Calculated properties

Q: What does r2SCAN+rVV10 give for the etch step CHF3(g) → CF2 (near the surface, with no covalent bond to it) + F (on 1 Sn) + H (on 1 O) (CHF3 breaking its C-F bond) on bare rutile SnO2(110) slab (A_cell = 1.29 nm²) (remark: other bonds change too; sensitive to the slab's thickness)?
A: The ZPE(TS) − ZPE(adsorbed reactant) is -0.17 eV and the change in zero-point energy from the separated reactants to the transition state is -0.15 eV.

Task: estimate the r2SCAN+rVV10 result for the reaction O-H* + SnMe(NMe2)3 → O-Sn(NMe2)3* + CH4 (first ligand exchange) on OH-terminated α-cristobalite SiO2(101) with 4.9 OH nm⁻² as single silanols (A_cell = 1.63 nm²).
Answer: ΔE_ZPE for the forward barrier from the adsorbed state -0.13 eV, ZPE(TS) − ZPE(separated reactants) -0.13 eV, ΔZPE of adsorption prior to reaction 0.00 eV and change in zero-point energy from isolated reactants to isolated products -0.05 eV

Q: What does r2SCAN+rVV10 give for the etch step (*Ge)(*GeF)GeF2 + HF(g) → (*Ge)GeF3 + *GeHF (HF breaking the Ge-Ge chain bond; once the site has reacted with 1 F2) on F/Ge(110) at a coverage of one F on every top-layer Ge atom (A_cell = 1.36 nm²)?
A: The ZPE(TS) − ZPE(adsorbed reactant) is -0.08 eV, the change in zero-point energy from the separated reactants to the transition state is -0.01 eV, the zero-point vibrational energy (ZPVE) correction to the pre-reaction adsorption energy is 0.07 eV and the ΔZPE_rxn (separated reactants → product) is 0.04 eV.

Q: What does r2SCAN+rVV10 give for the etch step O3(g) → O (on 1 Se) + O2 (near the surface, with no covalent bond to it) (O3 breaking its O-O bond) on single-layer WSe2 sheet (1.51 nm² slab cell)?
A: The zero-point vibrational energy correction to the barrier from the adsorbed state is -0.05 eV, the zero-point vibrational energy correction to the TS energy, with separated reactants as the zero of energy is -0.01 eV and the ΔZPE_ads (before reaction) is 0.04 eV.

Q: What does r2SCAN+rVV10 give for the reaction Si-H* + Zr(NMe2)4 → Si-NMe2* + ZrH(NMe2)3 (ligand's swap with surface hydrogen) on Si(100)-(2×1), with one H on each dimer atom (1.18 nm² cell)?
A: The ΔE_ZPE for the forward barrier from the adsorbed state is 0.00 eV, the ZPE(TS) − ZPE(separated reactants) is 0.01 eV, the ΔZPE of adsorption prior to reaction is 0.00 eV and the change in zero-point energy from isolated reactants to isolated products is -0.03 eV.

Q: What does r2SCAN+rVV10 give for the ligand transfer F* + SiCl4 → Cl* + SiFCl3, which hands Cl to a top Ga atom (originally bonded to 5 F; already with 1 Cl in place of as many F) on GaF3(01-12) slab at its fivefold-coordinated site (2.01 nm² slab cell) (remark: other bonds change too; the saddle covers only a later part of the step)?
A: The zero-point energy correction to the activation barrier, measured from the initial state of the path is -0.01 eV and the zero-point vibrational energy correction to the TS energy, with separated reactants as the zero of energy is 0.04 eV.

Task: estimate the r2SCAN+rVV10 result for the ligand transfer F* + Si(CH3)3(NMe2) → NMe2* + SiF(CH3)3, which hands NMe2 to a top Al atom (originally bonded to 2 O and 2 F) on F-covered amorphous Al2O3 (7.2 F atoms/nm²) (1.11 nm² slab cell) (remark: one patch of a glass that a learned potential made; the surface is metastable, as it has a lower form).
Answer: zero-point vibrational energy correction to the barrier from the adsorbed state -0.02 eV, zero-point vibrational energy correction to the TS energy, with separated reactants as the zero of energy -0.01 eV, ΔZPE_ads (before reaction) 0.01 eV and zero-point vibrational energy correction to the overall reaction energy, separated reactants to separated products 0.00 eV

Q: What does r2SCAN+rVV10 give for the ligand transfer F* + AlCl(CH3)2 → CH3* + AlFCl(CH3), which hands CH3 to a top Zr atom (originally bonded to 6 F; already with 1 CH3 in place of as many F) on (100) crystal plane of beta-phase ZrF4, as a surface (1.54 nm² slab cell)?
A: The zero-point vibrational energy correction to the barrier from the adsorbed state is 0.01 eV, the zero-point vibrational energy correction to the TS energy, with separated reactants as the zero of energy is 0.04 eV and the ΔZPE_ads (before reaction) is 0.04 eV.